Calculated properties

orthorhombic CoNiPtSi₆ (#44) by r2SCAN → K0 178 GPa
monoclinic Pb₂GeTa₄O₁₃ (001) surface (#4) by r2SCAN → VBM depth below vacuum 6.47 eV
trigonal MgBeMn₂Ga₄Mo₃O₁₆ (#156) by HSE06 → average volume per atom 10.6 Å3/atom
cubic HfTaCo₄ (#216) by r2SCAN, at 300 K with vibrations → V(300 K) from r2SCAN with phonon contributions 13.31 Å3/atom
hexagonal KMgB₄ (#191), spin-orbit: if heavy by r2SCAN → ω_log (r2SCAN, with any SOC correction) 54.5 meV, intrinsic London penetration depth from r²SCAN, with any correction for spin-orbit coupling 49 nm, clean-limit coherence length (r2SCAN, with any SOC correction) 23 nm, spread of the SC gap Δ(k) over the FS (r2SCAN, incl. any SOC correction) 168 %, r2SCAN λ⟨ω²⟩ with spin-orbit correction where applied 2859 meV²
monoclinic KNaCu₆S₄ (#8) by r2SCAN+rVV10 → ΔEf -0.53 eV per atom
tetragonal Nb₂Se (#129) by r2SCAN → hyperbolic bandwidth 0.00 eV, chroma √(a*² + b*²) 6, lightness in CIE L*a*b* colour space 75, color coordinate a* 2, b* component in CIE L*a*b* color space 5, lowest plasma energy ħω_p over all polarisations 1.60 eV
PbLuMn2Te8 (Amm2) by r2SCAN+rVV10 → ΔEf -0.51 eV per atom
tetragonal Sc₂ZrN₃ (#139) by r2SCAN → calculated density 5.33 g/cm³, decomposition energy (negative if stable) 4 meV/atom, cohesive energy of the solid 6.83 eV per atom, total density of states (TDOS) at EF 0.18 per eV per atom
orthorhombic YMgScS₄ (#74) by HSE06 → calculated band gap 2.68 eV
tetragonal SrV₄O₉ (#85) by r2SCAN+U → calculated density 3.89 g/cm³, decomposition energy (negative if stable) 17 meV/atom
cubic TaVMn₂ (211) surface (#225), no spin by r2SCAN → surface energy per unit area 3.58 J/m2
CuBTe2 (I-42d), temperature: 900, bands: hse06, carriers: electrons, doping: 19 by strained cells' stresses (r2SCAN) → longitudinal modulus used as AMSET input 138 GPa
rhombohedral BiTiWO₆ (#146) by r2SCAN, for the best-conducting or the mean polarisation → lowest plasmon excitation energy (polarization-averaged or polarized along the best-conducting direction) 1.57 eV
rhombohedral Ag₂CoFeO₄ (#166) by r2SCAN+U → average volume per atom 11.7 Å3/atom
orthorhombic TaVO₄ (#65) by r2SCANh → net spin moment 0.00 Bohr magnetons per atom
tetragonal TaNb₂O₆ (#136) by r2SCAN → average volume per atom 11.9 Å3/atom
orthorhombic vanadium pentoxide (#62), temperature: 300 by HSE06+D3 → κL along c at 300 K (HSE06, phonon BTE) 1.45 W m-1 K-1 [measured: V2O5 (Pmmn): thermal conductivity = 4.4 W/(m K) (298 K)]
Mg8Ti4O7N5 (C2/m) by r2SCAN → modulus of rigidity (G) 157 GPa, modulus of elasticity 373 GPa
tetragonal germanium diselenide (#88) by HSE06+D3 → calculated minimum direct band gap 2.07 eV, calculated band gap in the presence of spin-orbit coupling 2.00 eV, calculated density 4.67 g/cm³, decomposition energy (negative if stable) 39 meV/atom [measured: GeSe2 (P21/c): band gap = 2.5 eV (crystalline); GeSe2 (amorphous): optical gap = 2.25 eV, density = 4.16 g/cm³ (293 K)]
tetragonal ZnSnTeO₆ (#102), temperature: 300 by HSE06 → κL along c at 300 K (HSE06, phonon BTE) 14.46 W m-1 K-1
MgGa2SiN4 (R-3) by r2SCAN → calculated density 3.16 g/cm³, cohesive energy of the solid 4.61 eV per atom
hexagonal Sn₃W₂O₉ (12-30) surface (#176) by r2SCAN → surface energy per unit area 0.41 J/m2
trigonal NiPtSe₂Br₂ (#164), temperature: 300, mass of: Ni, mass: 193.2 by Boltzmann equation in r2SCAN+rVV10, with Ni's mass set to 193.2 → mean fractional linewidth ⟨Γ/ω⟩ at T = 300 K from the phonon BTE (r2SCAN, one element assigned a different mass) 0.92 %, share of κ_lat due to interband phonon tunnelling at 300 K (r2SCAN, Boltzmann equation, mass substitution on one element) 0.51 %, relative weight of four-phonon processes in the scattering of heat-conducting phonons at 300 K after changing the mass of one atomic species (r2SCAN Boltzmann transport) 8.9 %, Λ50 at 300 K (phonon BTE, r2SCAN, mass of one element changed) 88.2 nm
hexagonal HfBeSi (#194) by r2SCAN → average volume per atom 14.0 Å3/atom
orthorhombic indium vanadate (#63) by r2SCAN+U → K0 87 GPa [measured: bulk modulus = 69 GPa (CrVO4-type)]
cubic MgAl₃Si₅ (#215) by r2SCAN → average volume per atom 21.1 Å3/atom
trigonal Co₂Ga₃ (#164) by r2SCAN → second-highest principal plasma energy divided by the highest 1, integrated solar absorptance A_sol of an optically flat surface 47 %, daylight transmittance at a film thickness of 10 nm 39 %, quasi-static Q_LSPR (−ε1/ε2) at 555 nm 0.00, optical reflectivity at a wavelength of 555 nm 38 %, reflectance difference between polarizations at 555 nm 3 points
TiVO3 (R3c) by r2SCAN+U → mean free path at which the normalized cumulative κph reaches 0.5 at 300 K in r²SCAN+U BTE calculations 35.7 nm, Γ_4ph/Γ_total of heat-carrying phonons at 300 K (r2SCAN+U, BTE) 3.3 %, enhancement of lattice thermal conductivity by isotopic purification at 300 K (r2SCAN+U) 0.5 %
cubic MgIn₃N₄ (#215) by G0W0 from r2SCAN → band narrowing at EF from r2SCAN to G0W0 4 %, width of the occupied bands in r²SCAN-based single-shot GW 5.54 eV, G0W0 quasiparticle weight at the Fermi level (r2SCAN starting point) 0.56
trigonal Li₅Ni₂Si₂ (#164) by r2SCAN → ΔEf -0.29 eV per atom
cubic ordered W₀.₅Mo₀.₅O₃ (#225) by r2SCAN+U → average volume per atom 13.6 Å3/atom